{"formula": "lithium niobate-type MgTiO3", "case": "Bi-on-Ti substitution (Bi_Ti), on 1 of 8 sublattice sites", "xc": "r²SCAN", "substitution energy [eV]": 8.03}
{"formula": "(001)-oriented monoclinic Sc2Ta3C4 surface", "sg": "C2/m", "case": "13.7 Å slab", "xc": "r²SCAN", "work function [eV]": 2.62}
{"formula": "(11-20)-oriented rhombohedral ordered In0.5Ga0.5F3 surface", "sg": "R-3", "case": "5.2 Å slab", "xc": "r²SCAN+D3(BJ)-ATM", "surface energy [J/m2]": 0.90}
{"formula": "rhombohedral Ga3Al4As7", "sg": "R3", "case": "neutral vacancy on the As sublattice (V_As) (site 2 of 3), 28-site supercell", "xc": "HSE", "calculated widest gap near the Fermi level [eV]": 1.280, "calculated gap between filled and empty levels [eV]": 0.000}
{"formula": "orthorhombic Ti6V6Cr2Cu", "sg": "Fmmm", "xc": "r²SCAN", "remark": "doubtful", "density of states within about 0.4 eV of the Fermi level [states/eV per atom]": 1.166, "spin polarisation near the Fermi level [%]": -20.36, "largest spin moment on one atom [μB]": 2.629}
{"formula": "Mn3B2", "sg": "P4/mbm", "xc": "AM05", "net moment [μB/atom]": 0.72}
{"formula": "monoclinic Nb2GeO6", "sg": "Cc", "xc": "GGA-PBEsol", "energy of formation [eV/atom]": -2.39}
{"formula": "(100)-oriented tetragonal YFe2BSi surface", "sg": "I4mm", "case": "5.6 Å slab", "xc": "HISS", "calculated band gap [eV]": 0.00}
{"formula": "monoclinic BaV2O6", "sg": "C2/m", "case": "neutral vacancy on the O sublattice (v_O) (site 3 of 3), 27-site supercell", "xc": "DD-r²SCANH", "remark": "doubtful", "calculated widest gap near the Fermi level [eV]": 2.829}
{"formula": "TiSi2C3", "sg": "Cm", "case": "Bi substituting for Si (site 1 of 4), 1 in 16", "xc": "HSE", "remark": "doubtful: it includes the strain energy of another functional's geometry", "substitution energy [eV]": 4.92}
{"formula": "hexagonal NbNi2Al", "sg": "P63/mmc", "xc": "HSE", "density of states within about 0.4 eV of the Fermi level [states/eV per atom]": 0.376}
{"formula": "chalcopyrite CdSnAs2", "sg": "I-42d", "case": "Bi substituting for Cd, 1 in 8", "xc": "SCAN", "remark": "doubtful: it includes the strain energy of another functional's geometry", "substitution energy [eV]": 1.83}
{"formula": "(0001)-oriented hexagonal Ti4Co3 surface", "sg": "P63/m", "case": "10.5 Å slab", "xc": "vdW-DF-cx", "work function [eV]": 3.59}
{"formula": "(110)-oriented orthorhombic La3Ni2Si3 surface", "sg": "Cmcm", "case": "7.6 Å slab", "xc": "r²SCAN", "work function [eV]": 3.05}
{"formula": "hexagonal Ti4AuSiN2", "sg": "P-6m2", "xc": "r²SCAN", "density of states within about 0.4 eV of the Fermi level [states/eV per atom]": 0.482}
{"formula": "(001)-oriented monoclinic In2HfCl2Br4 surface", "sg": "C2/m", "case": "6.0 Å slab", "xc": "HSE", "ionization energy [eV]": 7.02}
{"formula": "LaIr2B2C", "sg": "I4/mmm", "case": "(100) surface, 3.8 Å film", "xc": "GGA-PBEsol", "work function [eV]": 4.29}
{"formula": "(010)-oriented monoclinic CsRb2LaF6 surface", "sg": "C2/m", "case": "7.0 Å slab", "xc": "r²SCAN", "ionization energy [eV]": 6.84}
{"formula": "orthorhombic Cu2SnS3", "sg": "Cmc21", "xc": "PET-MAD-S 1.6 (machine-learned potential)", "lowest optical phonon at the zone centre (negative if imaginary) [cm⁻¹]": 53.49}
{"formula": "rhombohedral CdHg2ZnS4", "sg": "R3m", "case": "Al-on-Zn substitution (Al_Zn), on 1 of 4 sublattice sites", "xc": "GGA-PBEsol", "calculated gap between filled and empty levels [eV]": 0.000}
{"formula": "CuZn3InS5", "sg": "P1", "case": "Ga substituting for In (site 1 of 2), 1 in 4", "xc": "HISS", "calculated widest gap near the Fermi level [eV]": 2.965, "calculated gap between filled and empty levels [eV]": 2.965}
{"formula": "Al2Cu", "case": "thin (010)-oriented layer, parent-cubic {110} orientation, with a thickness of about 8 Å", "xc": "rev-vdW-DF2", "calculated band gap [eV]": 0.00}
{"formula": "(110)-oriented orthorhombic Co4Ni3 surface", "sg": "Immm", "case": "6.0 Å slab", "xc": "r²SCAN", "work function [eV]": 4.98}
{"formula": "orthorhombic MnRu3", "sg": "Pmmn", "xc": "PET-OMat-S (machine-learned potential)", "remark": "without LO-TO splitting", "top optical phonon [cm-1]": 257}